Computed values

r2SCAN+rVV10 run on monoclinic Al2Sn2O5 (space group P2_1) finished: density ρ = 5.34 g/cm3, decomposition energy (negative if stable) = 39 meV per atom, cohesion energy = 5.67 eV per atom
r2SCAN run on cubic boron arsenide finished: density ρ = 5.20 g/cm3, decomposition energy (negative if stable) = 19 meV per atom, cohesion energy = 4.63 eV per atom [experiment: density = 5.22 g/cm³]
r2SCAN run on orthorhombic Sr2RuO5 (space group Pnma) finished: density ρ = 5.17 g/cm3, decomposition energy (negative if stable) = 39 meV per atom, cohesion energy = 5.15 eV per atom
r2SCAN run on trigonal CaIr3 (space group P3m1) finished: density ρ = 15.02 g/cm3, decomposition energy (negative if stable) = 48 meV per atom, cohesion energy = 6.22 eV per atom, electronic DOS g(EF) = 0.78 per eV per atom